Simulation summary

HSE06@PBE run on SnHfO4 (P-42_1m, tetragonal), [110] axis strained by +3%, remaining dimensions unchanged finished: calculated bandgap = 4.14 eV
SevenNet-l3i5 (machine-learned potential) run on Mn3AuZn4 (Cmmm, orthorhombic) finished: formation enthalpy = 0.00 eV/atom
PET-MAD-S 1.6 (machine-learned potential) run on ordered AlAs0.5Sb0.5 (P3m1, trigonal) finished: average volume per atom = 26.2 Å³ per atom
GGA-PBEsol run on Zr3Si4C3Ge4 (R3m) finished: calculated bandgap = 0.00 eV
r2SCAN meta-GGA run on ordered In0.5Al0.5Sb (R3m, rhombohedral), [0001] axis strained by -3%, remaining dimensions unchanged finished: calculated bandgap = 0.88 eV
PBE0 run on HfZr2TiO8 (P2, monoclinic), ordered P2 structure with 75% unlike-atom pairs (remark: doubtful: it includes the strain energy of another functional's geometry) finished: energy difference ΔE with respect to the C222 arrangement having 100% dissimilar-atom pairs = 0.325 meV/atom
r2SCAN meta-GGA run on Pb2HfNbO6 (P4/mmm, tetragonal) finished: average volume per atom = 13.8 Å³ per atom
SCAN run on C, sheet, biaxial strain ε∥ = +3.2% finished: lowest optical-branch frequency at the BZ center (negative for an imaginary mode) = 853.7 cm-1